Calculated properties

Task: estimate the r2SCAN+rVV10 shifted to the HSE06 gap result for C11H11IN4O (P-1).
Answer: calculated absorption edge offset above E_g 0.15 eV, direct optical absorption onset E_onset at 10 μm⁻¹ 3.88 eV, direct-transition absorption coefficient α(589 nm) 0.00 per μm and ideal solar cell efficiency for a 0.5 μm thick absorber with direct absorption only 8.0 %